Calculated properties

When Al_Si-Hᵢ in beta-silicon nitride (charge -1, spin 1/2, about Cs symmetry, nucleus: N with 3 Si at 1.73 to 1.75 Å, 2.46 Å from the atom with the most spin) is calculated with DD-PBE0 on HSE06 geometries (remark: this charge is never the stable one), the a_iso(¹⁴N) is 4.53 MHz, the axial part b of the ¹⁴N hyperfine interaction (A∥ = a_iso + 2b) is 2.55 MHz, the ¹⁴N NQCC is -2.33 MHz and the integrated spin magnetization in the atom's Voronoi volume is 0.041 electrons.